Crystal; System; Functional; Remark; Result
an As vacancy near the interface of Al2O3 on cation-terminated In0.5Ga0.5As(001); 4.9 Å into the In0.5Ga0.5As from interface 1, the upper cation-terminated (001) face of In0.5Ga0.5As against Al2O3, at a site bonded to 2 Ga + 2 In; TASK; "one site in one model; a metastable level in HSE06; includes a wider rearrangement of the stack; not converged with the cell's size; the same calculation in HSE06 missed its lab check"; "trap energy E_T − E_V for the +1/0 transition, with respect to the In₀.₅Ga₀.₅As valence band 0.68 eV; trap energy E_T − E_V for the 0/-1 transition, with respect to the In₀.₅Ga₀.₅As valence band 0.45 eV"
P-for-In substitution near the interface of pseudomorphic In₀.₅Ga₀.₅As on InP(001); 3.8-Å depth into InP relative to interface 1, bonded to 4 P atoms; TASK; "one site in one model; one charge is only metastable; the same calculation in HSE06 missed its lab check"; trap energy E_T − E_V for the 0/-1 transition, with respect to the In₀.₅Ga₀.₅As valence band 1.16 eV